Simulation summary

| crystal | symmetry | system | functional | remark | result |
|---|---|---|---|---|---|
| Sb interstitial in a-SiBCN with 8% H | - | charge state -1, averaged over the lowest-energy site in each cell | r²SCAN | this method missed its lab check; the glass is a bond-switching model; the guest binds to a flaw of the glass in some cells; charge or spin leaves the guest in some cells; an electronic state is unsure | nearest-neighbour distance from Sb 2.17 Å |
| InP | F-43m | Sb on P's site at the In core of the 90° Shockley partial, Burgers vector 1/6⟨112⟩, line along ⟨110⟩, glide plane (111), core structure: glide set, with the double-period reconstruction, one defect per 16.7 Å of line | r²SCAN | - | d_NN(Sb) at the dislocation core, q = +2 2.80 Å; Löwdin atomic charge of Sb at the dislocation core (defect charge state +2) -0.03 e; distance from the dislocation core center to the most stable site, q = +2 0.3 Å; excess Voronoi volume, in the undecorated dislocation core, of the lowest-energy site for defect charge +2 0.6 % |